First-principles data

cubic GaN was studied in PBEsol+D3, where its bulk elastic modulus equals 180 GPa. Measurements on GaN (hexagonal, P63mc) find a bulk modulus of 188 GPa. Within MACE-MPA-0 (machine-learned potential), Hf4TaC5 [I4/mmm] is found to have a bulk elastic modulus of 306 GPa. Within MACE-MPA-0 (machine-learned potential), CdCoO2 [Cmmm] is found to have a bulk elastic modulus of 133 GPa. Nb5C2N3 [R-3m] was studied in PET-OMat-S (machine-learned potential), where its bulk elastic modulus equals 278 GPa. Li3PS2Se2 [P21] was studied in PET-OMAD-S (machine-learned potential), where its bulk elastic modulus equals 25 GPa. Within MACE-MPA-0 (machine-learned potential), Ba2OsAlO6 [Fm-3m] (remark: not the ground state) is found to have a bulk elastic modulus of 155 GPa. AlRuO3 [Pm-3m] was studied in MACE-MPA-0 (machine-learned potential) (remark: not the ground state), where its bulk elastic modulus equals 185 GPa. Within MACE-MPA-0 (machine-learned potential), Cd2SnGeO6 [R3] is found to have a bulk elastic modulus of 153 GPa. Within PET-OMat-S (machine-learned potential), Co4InZn [P-6m2] is found to have a bulk elastic modulus of 142 GPa. Within PET-OMat-S (machine-learned potential), Sc4Y3N7 [C2/m] is found to have a bulk elastic modulus of 169 GPa. SnPbSi14 [P-42m] was studied in PET-OMat-S (machine-learned potential), where its bulk elastic modulus equals 76 GPa. Within PBE+D3(BJ), SnGeSSe3 [P3m1] is found to have a bulk elastic modulus of 37 GPa. Y2In3N5 [I4/mmm] was studied in PET-OMat-S (machine-learned potential), where its bulk elastic modulus equals 150 GPa. NbMoN2 [P-6m2] was studied in MACE-MPA-0 (machine-learned potential), where its bulk elastic modulus equals 339 GPa. ordered In0.75Ga0.25As [Amm2] was studied in DFT-PBEsol, where its bulk elastic modulus equals 58 GPa. Within DFT-PBE, TiRuIr2O8 [Pmmm] is found to have a bulk elastic modulus of 251 GPa.